DFT results

With WC, we obtain for cubic LiZrRhGe (F-43m, No. 216) a mean atomic volume of 15 Å^3/atom.
With DFT (r2SCAN), we obtain for hexagonal WCuSe2 (P6_3mc, No. 186) a computed energy band gap of 0.0 eV.
With DFT (r2SCAN), we obtain for hexagonal Ag2B (P6_3/mmc, No. 194) a density of states within about 0.2 eV of the Fermi energy of 0.345 states/eV per atom, a Drude plasma energy ħω_p averaged over directions of 7.118 eV, an unscreened plasma energy in the basal plane of 6.735 eV, an intraband plasma energy for polarisation parallel to the c axis of 7.828 eV, a directionally averaged resistivity–mean free path product of 9.058 10⁻¹⁶ Ω m² and a ρλ figure of merit for basal-plane transport of 9.214 10⁻¹⁶ Ω m².
Calculations on tetragonal ordered In0.5Al0.5P0.75As0.25 (P-4m2, No. 115) (in the unit cell of In2Ga2P3As) with DFT-LDA yield a computed energy band gap of 1.1 eV.
Calculations on tetragonal ordered CuIn0.5Al0.5Se2 (I-4, No. 82) (-0.75% isotropic strain within the (001) plane) with DFT (PBEsol) (remark: without LO-TO splitting) yield a highest phonon wavenumber at q = 0 (without LO–TO splitting) of 339 cm-1.
Calculations on monoclinic ScSeF (C2/m, No. 12) (+1.5% isotropic strain within the (001) plane) with r2SCAN+D3(BJ) yield an energy relative to the unstrained structure of 3.202 meV/atom and an average in-plane stress (tensile positive) of 1.923 GPa.
Calculations on tetragonal InO (I4/mmm, No. 139) (+1% isotropic strain within the (001) plane) with r2SCANh yield a computed energy band gap of 1.5 eV.
With DFT (r2SCAN), we obtain for orthorhombic WMoIrCo (Pmmm, No. 47) (+1.2% isotropic strain within the (001) plane) a lowest Γ-point phonon frequency excluding acoustic modes (imaginary reported as negative) of 118.3 cm-1.
With TPSS, we obtain for orthorhombic FeIr5 (Cmmm, No. 65) (-1.2% uniaxial strain parallel to [100]) a net spin moment of 0.0 Bohr magnetons per atom.
Calculations on Ti6Mn3TlIn2 (Cmmm) with DFT (PBEsol) yield a density of states within about 0.4 eV of the Fermi energy of 0.630 states/eV per atom.
With DFT (PBEsol), we obtain for cubic Sr3ZnO (Pm-3m, No. 221) a mean atomic volume of 27 Å^3/atom.
With DFT (r2SCAN), we obtain for K2Ag2SeTe (P-6m2) (remark: doubtful: the gap is so narrow that the bands may be inverted) a direction-averaged hole mass m_h (harmonic mean) of 0.172 mₑ.
Calculations on cubic GaP (Fm-3m, No. 225) (in the unit cell of InP) with DFT (PBEsol) yield a density of states within about 0.2 eV of the Fermi energy of 0.670 states/eV per atom and a Fermi-surface average of v_F of 7.469 10⁵ m/s.
With TASK, we obtain for orthorhombic Zn6S5Se (Pmm2, No. 25) a computed energy band gap of 3.5 eV.
Calculations on monoclinic ordered CdS0.75Te0.25 (Pm, No. 6) with TM yield a formation energy from the elements of -0.5 eV per atom.
Calculations on MgCdZn2Te4 (R3m) with DFT (PBEsol) yield an electron effective mass of 0.09 mₑ.
With DFT (PBEsol), we obtain for orthorhombic Hf2TiN (Immm, No. 71) a Hill-averaged Poisson ratio of 0.280, an isotropic aggregate V_P of 5.046 km/s, a transverse elastic wave velocity in the polycrystal of 2.788 km/s and a θ_D^el of 367.9 K.
With DFT (r2SCAN), we obtain for tetragonal MoCuZn (P4mm, No. 99) a formation energy from the elements of 0.1 eV per atom.
With DD-RSH-CAM, we obtain for tetragonal HfPtO4 (I4_1md, No. 109) a computed minimum direct energy gap of 3.658 eV.
With MACE-MPA-0 (machine-learned potential), we obtain for Ni3PdZn4As4 (P-43m) a transverse elastic wave velocity in the polycrystal of 1.850 km/s and a θ_D^el of 246.7 K.
With DFT (r2SCAN), we obtain for orthorhombic Au2GeSSe2 (Cmc2_1, No. 36) (remark: doubtful) a direction-averaged hole mass m_h (harmonic mean) of 0.775 mₑ.
With r2SCAN+rVV10, we obtain for monoclinic MgCrO4 (P2_1/c, No. 14) (remark: doubtful) a direction-averaged hole mass m_h (harmonic mean) of 3.018 mₑ.
With DFT (r2SCAN), we obtain for tetragonal WGe2 (I4/mmm, No. 139) (-2% isotropic strain within the (001) plane) a lowest Γ-point phonon frequency excluding acoustic modes (imaginary reported as negative) of 185.5 cm-1.
With MACE-MPA-0 (machine-learned potential), we obtain for InGa2N3 (I-4m2) (-1.5% uniaxial strain along [001]) an energy relative to the unstrained structure of 1.067 meV/atom and a σ_uniaxial (tensile > 0) of -1.695 GPa.